MgCdZnTe₃ (#8) by HISS+SOC => calculated VBM–CBM gap 2.27 eV
SrScAgSSe₂ (#63) by DFT (PBEsol) => calculated VBM–CBM gap 0.88 eV